At the rev-vdW-DF2 level, Pt(111) with adsorbed H₂O₂ (remark: this method missed its lab check on binding energies; some starts fell apart, so it may be short-lived) shows an adsorption Gibbs free energy ΔG_ads(T, p) at T = 200 °C and p = 10 Pa, harmonic approximation of 0.61 eV, an adsorption Gibbs free energy ΔG_ads(T, p) at T = 300 °C and p = 10 Pa, harmonic approximation of 0.83 eV and an adsorption Gibbs free energy ΔG_ads(T, p) at T = 400 °C and p = 10 Pa, harmonic approximation of 1.05 eV.
At the rev-vdW-DF2 level, Al(acac)I2 adsorbed on Al-terminated Ni2Al3(10-11) (acac: acetylacetonate) (remark: this method missed its lab check on binding energies; some starts fell apart, so it may be short-lived) shows an adsorption Gibbs free energy ΔG_ads(T, p) at T = 200 °C and p = 10 Pa, harmonic approximation of -1.34 eV, an adsorption Gibbs free energy ΔG_ads(T, p) at T = 300 °C and p = 10 Pa, harmonic approximation of -1.01 eV and an adsorption Gibbs free energy ΔG_ads(T, p) at T = 400 °C and p = 10 Pa, harmonic approximation of -0.68 eV.
According to rev-vdW-DF2, AlCl₂I adsorbate on Al/Cu-terminated η2-CuAl(001) slab (axes b < c < a) (remark: this method missed its lab check on binding energies) has an adsorption Gibbs free energy ΔG_ads(T, p) at T = 200 °C and p = 10 Pa, harmonic approximation of -0.94 eV, an adsorption Gibbs free energy ΔG_ads(T, p) at T = 300 °C and p = 10 Pa, harmonic approximation of -0.66 eV and an adsorption Gibbs free energy ΔG_ads(T, p) at T = 400 °C and p = 10 Pa, harmonic approximation of -0.40 eV.
At the RPBE//rev-vdW-DF2 level, Al(CH₃)I₂ on Al-terminated ZrAl₃(110) with the ZrAl₃-type (D0₂₃) structure (remark: the same calculation in rev-vdW-DF2 missed its lab check on binding energies; some starts fell apart, so it may be short-lived) shows an adsorption Gibbs free energy ΔG_ads(T, p) at T = 200 °C and p = 10 Pa, harmonic approximation of 0.39 eV, an adsorption Gibbs free energy ΔG_ads(T, p) at T = 300 °C and p = 10 Pa, harmonic approximation of 0.67 eV and an adsorption Gibbs free energy ΔG_ads(T, p) at T = 400 °C and p = 10 Pa, harmonic approximation of 0.95 eV.
At the r2SCAN+rVV10//rev-vdW-DF2 level, Cu(dmap)2 adsorbed on Al/Cu-terminated θ-CuAl2(101) (dmap: 1-dimethylamino-2-propoxide) (remark: the same calculation in rev-vdW-DF2 missed its lab check on binding energies; a bond is so stretched that an adsorbate may be little more than its pieces; some starts fell apart, so it may be short-lived) shows an adsorption Gibbs free energy ΔG_ads(T, p) at T = 200 °C and p = 10 Pa, harmonic approximation of -2.84 eV, an adsorption Gibbs free energy ΔG_ads(T, p) at T = 300 °C and p = 10 Pa, harmonic approximation of -2.56 eV and an adsorption Gibbs free energy ΔG_ads(T, p) at T = 400 °C and p = 10 Pa, harmonic approximation of -2.28 eV.
According to optB88-vdW//rev-vdW-DF2, Al/Ru-terminated RuAl(110) with adsorbed CH₃NH₂ (remark: the same calculation in rev-vdW-DF2 missed its lab check on binding energies) has an adsorption Gibbs free energy ΔG_ads(T, p) at T = 200 °C and p = 10 Pa, harmonic approximation of 0.02 eV, an adsorption Gibbs free energy ΔG_ads(T, p) at T = 300 °C and p = 10 Pa, harmonic approximation of 0.26 eV and an adsorption Gibbs free energy ΔG_ads(T, p) at T = 400 °C and p = 10 Pa, harmonic approximation of 0.50 eV.
At the r2SCAN+rVV10//rev-vdW-DF2 level, surface-bound AlI on aluminum-terminated NiAl(100) (remark: the same calculation in rev-vdW-DF2 missed its lab check on binding energies) shows an adsorption Gibbs free energy ΔG_ads(T, p) at T = 200 °C and p = 10 Pa, harmonic approximation of -1.94 eV, an adsorption Gibbs free energy ΔG_ads(T, p) at T = 300 °C and p = 10 Pa, harmonic approximation of -1.69 eV and an adsorption Gibbs free energy ΔG_ads(T, p) at T = 400 °C and p = 10 Pa, harmonic approximation of -1.44 eV.
According to optB88-vdW//rev-vdW-DF2, Ir(C₂H₄)₂(acac) on Ir(100) (acac: acetylacetonate) (remark: the same calculation in rev-vdW-DF2 missed its lab check on binding energies) has an adsorption Gibbs free energy ΔG_ads(T, p) at T = 200 °C and p = 10 Pa, harmonic approximation of -1.95 eV, an adsorption Gibbs free energy ΔG_ads(T, p) at T = 300 °C and p = 10 Pa, harmonic approximation of -1.62 eV and an adsorption Gibbs free energy ΔG_ads(T, p) at T = 400 °C and p = 10 Pa, harmonic approximation of -1.29 eV.
At the optB88-vdW//rev-vdW-DF2 level, molecularly adsorbed H(acac) on Rh(100) (Hacac: acetylacetone (enol)) (remark: the same calculation in rev-vdW-DF2 missed its lab check on binding energies) shows an adsorption Gibbs free energy ΔG_ads(T, p) at T = 200 °C and p = 10 Pa, harmonic approximation of -0.63 eV, an adsorption Gibbs free energy ΔG_ads(T, p) at T = 300 °C and p = 10 Pa, harmonic approximation of -0.31 eV and an adsorption Gibbs free energy ΔG_ads(T, p) at T = 400 °C and p = 10 Pa, harmonic approximation of 0.00 eV.